Simulation summary

When bulk GaN (P63mc) in which germanium occupies 6.25% of the nitrogen positions (impurity density 2.7×10²¹ cm⁻³) (neutral dopants on a regular lattice, r2SCAN cell of the dopant-free crystal, SOC off) is calculated with DFT (r2SCAN) (remark: not checked against measurements; the valence band edge is ill-defined), the computed mean energy of the third-lowest majority-spin impurity band in the gap (above the valence band edge) is 1.36 eV, the computed bottom of the third-lowest majority-spin impurity band in the gap (above the valence band edge) is 0.72 eV, the computed top of the third-lowest majority-spin impurity band in the gap (above the valence band edge) is 1.92 eV, the filling of the third-lowest majority-spin impurity band in the gap is 79 %, the share on Ge of the third-lowest majority-spin impurity band in the gap is 33 % and the share on Ge's neighbors of the third-lowest majority-spin impurity band in the gap is 29 %.
We ran TASK on r²SCAN geometries on bulk GaN (P63mc) in which silicon occupies 6.25% of the nitrogen positions (impurity density 2.7×10²¹ cm⁻³) (neutral dopants on a regular lattice, r2SCAN cell of the dopant-free crystal, SOC off) (remark: not checked against measurements; the valence band edge is ill-defined) and found that its computed mean energy of the third-lowest majority-spin impurity band in the gap (above the valence band edge) is 1.28 eV, its computed bottom of the third-lowest majority-spin impurity band in the gap (above the valence band edge) is 0.66 eV, its computed top of the third-lowest majority-spin impurity band in the gap (above the valence band edge) is 1.84 eV, its filling of the third-lowest majority-spin impurity band in the gap is 81 %, its share on Si of the third-lowest majority-spin impurity band in the gap is 25 % and its share on Si's neighbors of the third-lowest majority-spin impurity band in the gap is 32 %.